According to r2SCAN, LuTaO<sub>4</sub> (space group I-4m2, no. 119) has a harmonic average of the effective mass of holes over crystal directions of 2.576 m0.
According to r2SCAN, Rb<sub>2</sub>BaThTe<sub>4</sub> (space group P2/m, no. 10) has a calculated lowest direct bandgap of 1.761 eV.
According to r2SCAN+SOC, Tl<sub>2</sub>In<sub>3</sub>Br<sub>3</sub>I<sub>2</sub> (space group C2/m, no. 12) (remark: doubtful: it includes the strain energy of another functional's geometry) has a mixing enthalpy with respect to C2/m Tl<sub>5</sub>Br<sub>3</sub>I<sub>2</sub> and C2/m In<sub>5</sub>Br<sub>3</sub>I<sub>2</sub> of 1.010 meV/atom.
At the PBEsol level, MoCo (space group P4/mmm, no. 123) ((001) in-plane biaxial strain of -1%) (remark: without LO-TO splitting) shows a top zone-centre optical mode of 243 cm⁻¹.